{"formula": "gas-phase reaction GeCl2(PMe3) → GeCl2 + PMe3", "xc": "a collision-limit estimate on CCSD(T)//PBE0-D3(BJ)", "remark": "not checked against measurements", "log₁₀ of the upper-bound high-pressure-limit rate coefficient in s⁻¹ at 200 °C": 6.7, "log₁₀ of the upper-bound high-pressure-limit rate coefficient in s⁻¹ at 300 °C": 8.7, "log₁₀ of the upper-bound high-pressure-limit rate coefficient in s⁻¹ at 400 °C": 10.1}
{"formula": "clean TiN(100) vs. a-SiO₂ with 4.1 OH/nm²", "case": "initial uptake of bis(ethylbenzene)molybdenum after the inhibitor acetic acid (100 Pa; a full layer wherever it stays), precursor at 10 Pa", "xc": "transition-state theory on r2SCAN+rVV10 (no better than guessing on published processes)", "remark": "this method missed its lab check on sticking probabilities; first steps on ideal surfaces, not a film's selectivity; one patch of a glass that a learned potential made; the limits are for a further step that takes 1 s or no time; the slab has a lower form; this approach missed its lab check on selectivity; uptake on SiO2 is rough; uptake on TiN(100) is rough", "lower bound of log10 of the TiN(100)-to-SiO₂ uptake-rate ratio at 150 °C": -19.3, "lower bound of log10 of the TiN(100)-to-SiO₂ uptake-rate ratio at 250 °C": -15.6, "upper limit of log10 of the uptake rate on TiN(100) over that on SiO₂ at 150 °C": -17.6, "upper limit of log10 of the uptake rate on TiN(100) over that on SiO₂ at 250 °C": -14.2}
{"formula": "a free-standing (011) film of 8 cation layers cut from polar orthorhombic (Pca21) ZrO2", "case": "polar axis c, with 4 H2O taken up on each face per 38 Å² cell", "xc": "r2SCAN+rVV10", "remark": "not checked against measurements", "cation interlayer relaxation Δd_1,2 vs. bulk (counted from the P+ surface) [%]": -8.9, "cation interlayer relaxation Δd_2,3 vs. bulk (counted from the P+ surface) [%]": 3.9, "cation interlayer relaxation Δd_3,4 vs. bulk (counted from the P+ surface) [%]": 0.2, "cation interlayer relaxation Δd_4,5 vs. bulk (counted from the P+ surface) [%]": 1.3, "cation interlayer relaxation Δd_5,6 vs. bulk (counted from the P+ surface) [%]": 0.4, "cation interlayer relaxation Δd_6,7 vs. bulk (counted from the P+ surface) [%]": -0.6}
{"formula": "Si(001)-2×1 surface without adsorbates", "case": "band of the bend of SiH bonded to two Cl and Ge (the lower in wavenumber of 2 such; one mode per cell) at the reacting site after the step SiH2Cl2(g) → SiHCl2* + H* (at the two atoms of one dimer (bare Si and bare Ge)), 2.4 nm² cell", "xc": "r2SCAN+rVV10", "remark": "not checked against measurements; this method's intensities are noisy on Si and Ge, and weak ones by twofold or more; the product may have lower forms", "per-cell infrared absorption intensity for light polarized normal to the surface [km/mol]": 93}
{"formula": "amorphous 1:1:2 indium-gallium-zinc oxide", "case": "Zn atom (neighbours O at 1.91, 1.95, 2.00 and 2.05 Å; nearest metal Zn at 3.00 Å), defect-free, quenched sample 5", "xc": "LAK ΔSCF on r2SCAN geometries", "remark": "not checked against measurements; a learned potential made the glass", "ΔEB(Zn 2p) with respect to the pristine-film Zn average [eV]": -0.24}
{"formula": "an isolated pair of neutral O and W atoms", "case": "lowest electronic state found", "xc": "scalar-relativistic r2SCAN", "E(HOMO) at a distance of 1.1 Å [eV]": -4.55, "E(HOMO) at a distance of 1.2 Å [eV]": -4.83, "E(HOMO) at a distance of 1.3 Å [eV]": -5.07, "E(HOMO) at a distance of 1.4 Å [eV]": -5.28, "E(HOMO) at a distance of 1.5 Å [eV]": -5.46}
{"formula": "F on O's site in amorphous InGaZnO4 of low density (4.75 g/cm³)", "case": "at an O site originally bonded to Ga at 1.83 Å, Ga at 1.85 Å, Zn at 1.90 Å", "xc": "HISS", "remark": "a learned potential made the glass; not checked against measurements; one site in one model", "O-vacancy filling reaction energy vs. ½F₂ (q_empty = 0, q_filled = +1, EF at CBM, favorable below zero) [eV]": -4.31, "O-vacancy filling reaction energy vs. ½F₂ (q_empty = +2, q_filled = +1, EF at CBM, favorable below zero) [eV]": -5.70}
{"formula": "monoclinic (P21/c) Hf0.5Zr0.5O2 with Sr on 3.12% of the cation sites and compensating vacancies on 1.56% of the O sites", "case": "clamped to the polar phase's (001) plane at 0% biaxial strain, in its own lowest orientation, one quasi-random Zr16Hf15SrO63 cell", "xc": "r²SCAN", "remark": "not checked against measurements", "smallest of the three pseudocubic lattice parameters [Å]": 5.057, "intermediate-length cell edge in the pseudocubic setting [Å]": 5.278, "longest cell edge in the pseudocubic setting [Å]": 5.309}
{"formula": "clean Cu(111)", "case": "HfI4 adsorbed on a full inhibitor layer of pyridine (bound by pyridine → C5H4N* + ½ H2; 4.7 per nm²), less one molecule per cell,, 1.48 nm² cell", "xc": "r2SCAN+rVV10", "remark": "the inhibitors move aside, over an unknown barrier", "d(I_ads–Cu_surf), shortest [Å]": 2.59, "closest Hf···N contact, Hf of the molecule to N of an inhibitor [Å]": 2.25, "d(Hf_ads–Cu_surf), shortest [Å]": 2.57, "elevation of the precursor's Hf above the highest non-hydrogen atom of the undisturbed layer [Å]": -1.9, "net Bader charge of the adsorbed molecule [e]": 0.06}
{"formula": "clean TiN(100) surface", "case": "reaction Mo(MeCp)(CO)2(NO) → O* + C8H7MoNO2* (Mo(MeCp)(CO)2(NO) = dicarbonyl(methylcyclopentadienyl)(nitrosyl)molybdenum) at a full inhibitor layer of acetylacetone (enol) (bound by Hacac → C5H7O2* + ½ H2; 3.4 per nm²), 1.78 nm² cell, gas at 10 Pa", "xc": "transition-state theory on r2SCAN+rVV10", "remark": "not checked against measurements; a product has no bond to the surface, and might desorb; its electronic state is in doubt; with estimated vibrations", "log10 of the site-normalised net rate (s⁻¹) at 150 °C, parallel reactions not considered": -18.5, "log10 of the site-normalised net rate (s⁻¹) at 250 °C, parallel reactions not considered": -15.7, "log10 of the site-normalised net rate (s⁻¹) at 350 °C, parallel reactions not considered": -13.7}
{"formula": "gas-phase dissociation ZnMe(nBu) → Zn(nBu) + CH3", "xc": "r2SCAN-D4//ωB97X-D3(BJ)", "remark": "not checked against measurements", "bond cleavage energy at 0 K [eV]": 2.89}
{"formula": "(Al, Ta) co-doped rutile TiO₂ with 1 Al and 1 Ta on Ti sites in 8 formula units", "case": "lowest arrangement found, (110) film clamped to the lattice of MoO2, space group Cm, the ideal rutile cell's axes a ≤ b, single domain at 0 K and fixed strain", "xc": "r2SCAN+rVV10 with PBEsol's Born charges and ε∞", "remark": "this method missed its lab check; for one orientation of the dopants; the cell is polar, so this may be a frozen ferroelectric's response; undoped rutile TiO2 comes out much too soft", "lowest principal value of the static dielectric constant κ": 38.0, "intermediate principal static dielectric constant": 61.8, "static relative permittivity εr (maximum principal value)": 79.3}
{"formula": "clean Mo(110)", "case": "surface Mo atom (bonded to 10 Mo, and to 2 C of the adsorbate; 0.1 Å above the adsorbate-free surface's top heavy atom) beside intact adsorbed aniline, coverage 0.89 per nm²", "xc": "RPBE ΔSCF on r2SCAN+rVV10 geometries", "remark": "its lab check passed, but had no case like this", "Fermi-referenced Mo 3d5/2 XPS binding energy calibrated to a single measured peak [eV]": 227.79, "Mo 3d5/2 binding energy shift relative to the substrate peak [eV]": -0.11}
{"formula": "gas-phase reaction [Pb(NMe2)2]2 → 2 Pb(NMe2)2", "xc": "a collision-limit estimate on r2SCAN-D4//PBE0-D3(BJ)", "remark": "not checked against measurements", "log₁₀ of the upper-bound high-pressure-limit rate coefficient in s⁻¹ at 200 °C": 5.1, "log₁₀ of the upper-bound high-pressure-limit rate coefficient in s⁻¹ at 300 °C": 7.8, "log₁₀ of the upper-bound high-pressure-limit rate coefficient in s⁻¹ at 400 °C": 9.6}
{"formula": "gaseous cyclo[C(CHCH2)CHCHCHCHCH]", "case": "10 Pa in 100 Pa of N2", "xc": "unimolecular rate theory on ωB97M-V//PBE0-D3(BJ)", "remark": "this method missed its lab check on main-group rates; faster routes may be missing", "upper-limit log10 k_tot (k_tot in s⁻¹), single-step unimolecular dissociation, all channels, 100 °C": -42.8, "upper-limit log10 k_tot (k_tot in s⁻¹), single-step unimolecular dissociation, all channels, 200 °C": -30.2, "upper-limit log10 k_tot (k_tot in s⁻¹), single-step unimolecular dissociation, all channels, 300 °C": -21.9, "upper-limit log10 k_tot (k_tot in s⁻¹), single-step unimolecular dissociation, all channels, 400 °C": -16.1}
{"formula": "amorphous 1:3:6 indium-gallium-zinc oxide", "case": "O atom (bonded to 4 Zn; 2.98 Å from the defect) at an O vacancy holding one H (charge +1; as H on metal; the missing O was bonded to 1 In, 2 Ga and 1 Zn; nearest metals Ga at 1.8 Å, Zn at 1.9 Å, In at 2.6 Å, Ga at 2.9 Å and Ga at 3.3 Å)", "xc": "r²SCAN", "remark": "such values missed their lab check; a learned potential made the glass; includes a lasting rearrangement of the glass", "nuclear quadrupole coupling constant C_Q of ¹⁷O [MHz]": 1.57, "asymmetry ηQ of the quadrupole coupling tensor": 0.68}
{"formula": "Al", "xc": "GGA-PBEsol", "remark": "not checked against measurements", "spin-summed Fermi surface area [Å⁻²]": 60.7, "average Fermi velocity [×10⁵ m/s]": 15.9, "N(EF) [states/(eV atom)]": 0.404}
{"formula": "gas-phase electron-impact dissociative ionization e + SiCl₂(OH)₂ → SiCl₂(OH)⁺ + OH + 2e", "xc": "B2GP-PLYP-D3(BJ)//ωB97X-D3(BJ)", "remark": "not checked against measurements", "0 K thermochemical threshold energy [eV]": 13.07}
{"formula": "an isolated pair of neutral Al and Si atoms", "case": "lowest electronic state found, positive if the Si end is positive", "xc": "scalar-relativistic r2SCAN", "dipole moment at R = 1.5 Å [D]": -1.13, "dipole moment at R = 1.6 Å [D]": -1.33, "dipole moment at R = 1.8 Å [D]": -1.61, "dipole moment at R = 2 Å [D]": -0.87, "dipole moment at R = 2.2 Å [D]": -1.03}
{"formula": "gaseous Ta(SH)", "case": "name: (sulfanyl)tantalum", "xc": "binary-encounter-Bethe (BEB) theory on Hartree-Fock orbitals with an ωB97M-V threshold", "remark": "not checked against measurements; Hartree-Fock's electronic state may differ from DFT's; a ground state's spin is unsure", "total electron ionization (EI) cross-section maximum [Å²]": 10.0, "peak position of the electron-impact ionization cross section [eV]": 56}
{"formula": "TlS", "sg": "R-3m", "case": "r2SCAN structure", "xc": "r2SCAN + Boltzmann transport with a constant relaxation time", "remark": "this method missed its lab check on Hall coefficients for a constant mean free path; without dispersion, so weakly bound layers or chains may lie too far apart; its Fermi surface is small, so slight doping could change this greatly; it has a gap, or nearly one, in some functional, so may be no metal; so anisotropic that a polycrystal's value can lie far from the mean", "ordinary Hall effect (OHE) coefficient in a weak a-axis magnetic field at 295 K (negative for electrons) [×10⁻¹⁰ m³/C]": -423, "low-field ordinary Hall coefficient RH at 295 K for B ∥ c [×10⁻¹⁰ m³/C]": -605, "direction-averaged ordinary low-field Hall coefficient RH at 295 K (negative for electrons) [×10⁻¹⁰ m³/C]": -484}
{"formula": "an O vacancy near the interface of SiO2 on the polar faces of 4H-SiC", "case": "3.1 Å into the amorphous SiO2 from interface 1, the Si face, (0001), of 4H-SiC against SiO2, total charge 0, reaction: Si-Si + H2 → Si-H + H-Si", "xc": "r²SCAN", "remark": "one path at one site in one model; only H's modes are counted; not checked against measurements", "ZPE correction to Ea,fwd with ordinary hydrogen (protium) [eV]": -0.046, "forward-barrier shift from zero-point motion with deuterium [eV]": -0.033, "zero-point correction to the reverse barrier with hydrogen [eV]": -0.128, "zero-point correction to the reverse barrier with deuterium [eV]": -0.090, "ZPE(final state) − ZPE(initial state), H isotope [eV]": 0.082, "change in reaction energy due to zero-point energy, deuterated [eV]": 0.058}
{"formula": "Si-Si bond cleavage in Si(OH)₃-SiH₃ (a cluster model of silicon) by HCl in aqueous solution", "case": "3 further explicit waters, etchant at 1 mol/L, its parts already together, an alternative to the lowest path found, associative path", "xc": "PBE0-D3(BJ)/SMD//B3LYP-D4", "remark": "this method missed its lab check", "largest free energy barrier at 25 °C measured from the reactants or any preceding minimum [kJ mol⁻¹]": 125.0}
{"formula": "coherent epitaxial Co layer on clean c-TaN(100)", "xc": "GGA-PBEsol", "remark": "the same calculation in r2SCAN+rVV10 missed its lab check on wetting; depends on the slab's thickness, as the crystal is unstable; a layer relaxed to another structure in this method; a soft, vacancy-free slab, unlike the real crystal; the slab's layers can slide, which moves energies by 0.2 eV", "formation energy per atom of monolayer 1 relative to the unstrained bulk metal (negative = wetting) [eV]": 1.00, "formation energy per atom of monolayer 2 relative to the unstrained bulk metal [eV]": 0.00, "energy per unit area to cover the bare substrate with one monolayer taken from the bulk metal [J m-2]": 1.66, "Eb(1 ML) = (E_slab + N E_atom − EML/slab)/N [eV]": 4.82}